First-principles data

RPBE on rescaled r²SCAN geometries gives He bound to the Mo vacancy in Mo3Si (trimolybdenum silicide) (Pm-3n, #223) (He coordinated by 2 Mo and 4 Si) (remark: not checked against measurements) a vacancy trapping energy of interstitial helium neglecting zero-point energy (positive when trapping is favorable) of 4.04 eV and an E_b(He–vacancy) for interstitial He (positive = bound, incl. r²SCAN ZPE) of 4.04 eV.
PBEsol on rescaled r²SCAN geometries gives He bound to the Al vacancy in CoAl (cobalt monoaluminide) (Pm-3m, #221) (He coordinated by 8 Co and 6 Al) (remark: not checked against measurements; run without spin, though r2SCAN would give the crystal moments) a vacancy trapping energy of interstitial helium neglecting zero-point energy (positive when trapping is favorable) of 3.41 eV and an E_b(He–vacancy) for interstitial He (positive = bound, incl. r²SCAN ZPE) of 3.42 eV.